Crystal  Space group  System  Theory  Remark  Highest zone-center phonon frequency [cm-1]
BaMg₂Cu₂  I4/mmm, #139  +1.5% uniaxial strain along [001], other dimensions held  SG4  without LO-TO splitting  249